Simulation summary

Compound	Case	Functional	Remark	Activation barrier (from the adsorbed state) [eV]	Transition-state energy (relative to the separated reactants) [eV]	Reverse barrier (from the adsorbed products) [eV]	Overall barrier (largest rise from any state to a later one, desorption included) [eV]
low-cristobalite SiO$_{2}$(101) carrying 4.9 single (Q³) SiOH groups per 100 Å²	reaction O-SiH2I* + H2O2 → O-SiHI(OH)* + H2O (oxidant's insertion; following O-H* + SiH2I2 → O-SiH2I* + HI; the grafted Si is bonded to one O of the surface), 1.63 nm² cell	RPBE//r2SCAN+rVV10	not checked against measurements; a lower path may exist; other bonds change too	0.59	0.40	5.07	1.42